Computed values

- Ru at the Σ9 (221)[11̄0] symmetric tilt grain boundary in fcc Cu, replacing Cu, 1.3 solute atoms per nm²: PBEsol + Landauer transport (remark: the same calculation in r2SCAN missed its lab check on pure metals' clean boundaries; the solute hardly binds there; the solute's site lies off the boundary plane; may not be converged) ΔRA relative to the clean boundary 0.176 fΩ m², area-specific resistance 0.422 fΩ m², 1 − T̄ (T̄ = mean electron transmission probability) 32.5 %, Landauer G/A 0.7695 ×10¹⁵ S/m²